HSE06 run on monoclinic SrSO4 in #14 finished: calculated band gap = 8.01 eV